According to r2SCAN, SrAgIn2 (Cmcm) has a bare intraband plasma frequency ħω_p of 4.00 eV, a lowest bare plasma energy over all polarisations of 3.57 eV, an energy of the lowest plasmon mode of 10.90 eV, a plasmonic FOM (−Re ε/Im ε) at 633 nm of 0.14, a solar absorptance αs (opaque) of 38 % and a visible light transmission (VLT) through a 10 nm film of 23 %.
At the r2SCAN level, La3Pd2CuAl3 (P-62m) shows a bare intraband plasma frequency ħω_p of 3.22 eV, a lowest bare plasma energy over all polarisations of 2.69 eV, an energy of the lowest plasmon mode of 12.74 eV, a plasmonic FOM (−Re ε/Im ε) at 633 nm of 0.18, a solar absorptance αs (opaque) of 41 % and a visible light transmission (VLT) through a 10 nm film of 23 %.
At the r2SCAN level, MgTaMn4 (F-43m) shows a bare intraband plasma frequency ħω_p of 2.37 eV, an energy of the lowest plasmon mode of 18.93 eV, a plasmonic FOM (−Re ε/Im ε) at 633 nm of 0.20, a solar absorptance αs (opaque) of 37 %, a visible light transmission (VLT) through a 10 nm film of 17 % and an avg. Im ε_inter for λ from 800 to 2500 nm of 55.
According to r²SCAN+rVV10, Y6Bi5Se (C2/m) has a bare intraband plasma frequency ħω_p of 2.95 eV, a lowest bare plasma energy over all polarisations of 2.88 eV, an energy of the lowest plasmon mode of 0.74 eV, a width of the transparency window above the plasmon of 0.04 eV, a solar absorptance αs (opaque) of 61 % and a visible light transmission (VLT) through a 10 nm film of 32 %.
At the r2SCAN level, Sc4GaC2As (P-6m2) shows a bare intraband plasma frequency ħω_p of 4.57 eV, a lowest bare plasma energy over all polarisations of 0.20 eV, an energy of the lowest plasmon mode of 13.33 eV, a plasmonic FOM (−Re ε/Im ε) at 633 nm of 0.10, a solar absorptance αs (opaque) of 46 % and a visible light transmission (VLT) through a 10 nm film of 34 %.
At the r²SCAN+rVV10 level, Ca2YSe3 (P-3m1) shows a bare intraband plasma frequency ħω_p of 3.29 eV, a lowest bare plasma energy over all polarisations of 1.59 eV, an energy of the lowest plasmon mode of 1.73 eV, an interband transition threshold of 0.92 eV, a width of the transparency window above the plasmon of 1.58 eV and a solar absorptance αs (opaque) of 63 %.
At the r²SCAN+rVV10 level, Ba3Pd2Sb4 (C2/m) shows a bare intraband plasma frequency ħω_p of 2.40 eV, a lowest bare plasma energy over all polarisations of 1.60 eV, an energy of the lowest plasmon mode of 11.22 eV, a solar absorptance αs (opaque) of 54 %, a visible light transmission (VLT) through a 10 nm film of 38 % and a hyperbolic window width of 0.00 eV.
According to r2SCAN, LaY2Mg3Pt3 (Amm2) has a bare intraband plasma frequency ħω_p of 3.15 eV, a lowest bare plasma energy over all polarisations of 2.43 eV, an energy of the lowest plasmon mode of 11.94 eV, a plasmonic FOM (−Re ε/Im ε) at 633 nm of 0.15, a solar absorptance αs (opaque) of 39 % and a visible light transmission (VLT) through a 10 nm film of 29 %.
According to r2SCAN, La2MgGaN (P4/mmm) has a bare intraband plasma frequency ħω_p of 2.25 eV, a lowest bare plasma energy over all polarisations of 2.09 eV, an energy of the lowest plasmon mode of 10.03 eV, a plasmonic FOM (−Re ε/Im ε) at 633 nm of 0.06, a solar absorptance αs (opaque) of 49 % and a visible light transmission (VLT) through a 10 nm film of 29 %.
At the r2SCAN level, YMgCuAg (F-43m) shows a bare intraband plasma frequency ħω_p of 5.49 eV, an energy of the lowest plasmon mode of 11.40 eV, a plasmonic FOM (−Re ε/Im ε) at 633 nm of 1.5, a solar absorptance αs (opaque) of 32 %, a visible light transmission (VLT) through a 10 nm film of 58 % and an avg. Im ε_inter for λ from 800 to 2500 nm of 25.
According to r2SCAN, ZrNiZn5 (P4/mmm) has a bare intraband plasma frequency ħω_p of 4.77 eV, a lowest bare plasma energy over all polarisations of 4.70 eV, an energy of the lowest plasmon mode of 13.98 eV, a plasmonic FOM (−Re ε/Im ε) at 633 nm of 0.08, a solar absorptance αs (opaque) of 42 % and a visible light transmission (VLT) through a 10 nm film of 33 %.
At the r2SCAN level, Ni2RhSe4 (P-1) shows a bare intraband plasma frequency ħω_p of 2.80 eV, a lowest bare plasma energy over all polarisations of 2.38 eV, an energy of the lowest plasmon mode of 20.91 eV, a solar absorptance αs (opaque) of 47 %, a visible light transmission (VLT) through a 10 nm film of 25 % and a hyperbolic window width of 0.00 eV.
At the r²SCAN+rVV10 level, Ca2InBi4 (I4/mmm) shows a bare intraband plasma frequency ħω_p of 6.32 eV, a lowest bare plasma energy over all polarisations of 3.74 eV, an energy of the lowest plasmon mode of 12.00 eV, a plasmonic FOM (−Re ε/Im ε) at 633 nm of 1.2, a solar absorptance αs (opaque) of 26 % and a visible light transmission (VLT) through a 10 nm film of 35 %.
According to r2SCAN, V4WRh (C2/m) has a bare intraband plasma frequency ħω_p of 4.78 eV, a lowest bare plasma energy over all polarisations of 4.44 eV, an energy of the lowest plasmon mode of 10.54 eV, a plasmonic FOM (−Re ε/Im ε) at 633 nm of 0.11, a solar absorptance αs (opaque) of 35 % and a visible light transmission (VLT) through a 10 nm film of 14 %.
According to r²SCAN+rVV10, SrYbCd2Bi4 (I4mm) has a bare intraband plasma frequency ħω_p of 3.39 eV, a lowest bare plasma energy over all polarisations of 0.95 eV, an energy of the lowest plasmon mode of 12.08 eV, a solar absorptance αs (opaque) of 46 %, a visible light transmission (VLT) through a 10 nm film of 22 % and a hyperbolic window width of 0.50 eV.
According to r2SCAN, Nb5B2P (I4/mcm) has a bare intraband plasma frequency ħω_p of 3.27 eV, an energy of the lowest plasmon mode of 22.02 eV, a solar absorptance αs (opaque) of 43 %, a visible light transmission (VLT) through a 10 nm film of 21 %, a hyperbolic window width of 0.00 eV and an avg. Im ε_inter for λ from 800 to 2500 nm of 42.
According to r2SCAN, LaYAgAu (F-43m) has a bare intraband plasma frequency ħω_p of 4.49 eV, an energy of the lowest plasmon mode of 11.48 eV, a plasmonic FOM (−Re ε/Im ε) at 633 nm of 0.45, a solar absorptance αs (opaque) of 40 %, a visible light transmission (VLT) through a 10 nm film of 44 % and an avg. Im ε_inter for λ from 800 to 2500 nm of 30.
At the r2SCAN level, CaIrGe2 (Cmcm) shows a bare intraband plasma frequency ħω_p of 4.53 eV, a lowest bare plasma energy over all polarisations of 3.47 eV, an energy of the lowest plasmon mode of 17.05 eV, a solar absorptance αs (opaque) of 47 %, a visible light transmission (VLT) through a 10 nm film of 33 % and a hyperbolic window width of 0.00 eV.
According to r2SCAN, Pd6Ga2B (Fm-3m) has a bare intraband plasma frequency ħω_p of 4.11 eV, a plasmonic FOM (−Re ε/Im ε) at 633 nm of 0.51, a solar absorptance αs (opaque) of 38 %, a visible light transmission (VLT) through a 10 nm film of 21 % and an avg. Im ε_inter for λ from 800 to 2500 nm of 30.
At the r2SCAN level, Ca5Pd4Pt (P4/mmm) shows a bare intraband plasma frequency ħω_p of 4.11 eV, a lowest bare plasma energy over all polarisations of 3.90 eV, an energy of the lowest plasmon mode of 9.89 eV, a plasmonic FOM (−Re ε/Im ε) at 633 nm of 1.4, a solar absorptance αs (opaque) of 31 % and a visible light transmission (VLT) through a 10 nm film of 46 %.
According to r2SCAN, MgAg8 (I4/mmm) has a bare intraband plasma frequency ħω_p of 8.22 eV, an energy of the lowest plasmon mode of 7.18 eV, a plasmonic FOM (−Re ε/Im ε) at 633 nm of 10, a solar absorptance αs (opaque) of 8 %, a visible light transmission (VLT) through a 10 nm film of 56 % and a hyperbolic window width of 0.00 eV.
At the r2SCAN level, Ba3In2Al3 (P63/mmc) shows a bare intraband plasma frequency ħω_p of 2.43 eV, a lowest bare plasma energy over all polarisations of 2.31 eV, an energy of the lowest plasmon mode of 10.20 eV, a solar absorptance αs (opaque) of 46 %, a visible light transmission (VLT) through a 10 nm film of 26 % and a hyperbolic window width of 0.00 eV.
According to r2SCAN, Nb2W (Fmmm) has a bare intraband plasma frequency ħω_p of 7.82 eV, a lowest bare plasma energy over all polarisations of 7.42 eV, an energy of the lowest plasmon mode of 10.62 eV, a plasmonic FOM (−Re ε/Im ε) at 633 nm of 0.14, a solar absorptance αs (opaque) of 32 % and a visible light transmission (VLT) through a 10 nm film of 19 %.
According to r2SCAN, neptunium diarsenide (P4/nmm) has a bare intraband plasma frequency ħω_p of 4.10 eV, a lowest bare plasma energy over all polarisations of 1.00 eV, an energy of the lowest plasmon mode of 17.88 eV, a solar absorptance αs (opaque) of 44 %, a visible light transmission (VLT) through a 10 nm film of 28 % and a hyperbolic window width of 0.02 eV.
According to r2SCAN, BaSc4O6 (Cmcm) has a bare intraband plasma frequency ħω_p of 2.71 eV, a lowest bare plasma energy over all polarisations of 1.56 eV, an energy of the lowest plasmon mode of 2.18 eV, a width of the transparency window above the plasmon of 2.99 eV, a plasmonic FOM (−Re ε/Im ε) at 633 nm of 0.12 and a solar absorptance αs (opaque) of 59 %.
According to r2SCAN, Y3Ga4Al2 (C2/m) has a bare intraband plasma frequency ħω_p of 4.29 eV, a lowest bare plasma energy over all polarisations of 3.77 eV, an energy of the lowest plasmon mode of 13.98 eV, a solar absorptance αs (opaque) of 49 %, a visible light transmission (VLT) through a 10 nm film of 27 % and a hyperbolic window width of 0.00 eV.
At the r2SCAN level, Fr2RbZnF6 (Fm-3m) shows a bare intraband plasma frequency ħω_p of 1.06 eV, an energy of the lowest plasmon mode of 0.72 eV, a width of the transparency window above the plasmon of 0.40 eV, a solar absorptance αs (opaque) of 91 %, a visible light transmission (VLT) through a 10 nm film of 91 % and an avg. Im ε_inter for λ from 800 to 2500 nm of 0.46.
At the r2SCAN level, NbMo4 (C2/m) shows a bare intraband plasma frequency ħω_p of 7.79 eV, a lowest bare plasma energy over all polarisations of 7.73 eV, an energy of the lowest plasmon mode of 11.18 eV, a plasmonic FOM (−Re ε/Im ε) at 633 nm of 0.03, a solar absorptance αs (opaque) of 33 % and a visible light transmission (VLT) through a 10 nm film of 14 %.
At the r2SCAN level, MnCoGe (P4/nmm) shows a bare intraband plasma frequency ħω_p of 2.64 eV, a lowest bare plasma energy over all polarisations of 1.32 eV, an energy of the lowest plasmon mode of 17.47 eV, a solar absorptance αs (opaque) of 45 %, a visible light transmission (VLT) through a 10 nm film of 21 % and a hyperbolic window width of 0.00 eV.
At the r2SCAN level, EuPd3Al2 (P6/mmm) shows a bare intraband plasma frequency ħω_p of 4.56 eV, a lowest bare plasma energy over all polarisations of 2.59 eV, an energy of the lowest plasmon mode of 12.34 eV, a plasmonic FOM (−Re ε/Im ε) at 633 nm of 0.93, a solar absorptance αs (opaque) of 34 % and a visible light transmission (VLT) through a 10 nm film of 38 %.
At the r2SCAN level, Y6BSe5 (C2/m) shows a bare intraband plasma frequency ħω_p of 3.97 eV, a lowest bare plasma energy over all polarisations of 3.85 eV, an energy of the lowest plasmon mode of 16.54 eV, a solar absorptance αs (opaque) of 60 %, a visible light transmission (VLT) through a 10 nm film of 63 % and a hyperbolic window width of 0.00 eV.
At the r2SCAN level, Y2PdZn16 (R3m) shows a bare intraband plasma frequency ħω_p of 3.72 eV, a lowest bare plasma energy over all polarisations of 3.54 eV, an energy of the lowest plasmon mode of 13.13 eV, a plasmonic FOM (−Re ε/Im ε) at 633 nm of 0.16, a solar absorptance αs (opaque) of 34 % and a visible light transmission (VLT) through a 10 nm film of 21 %.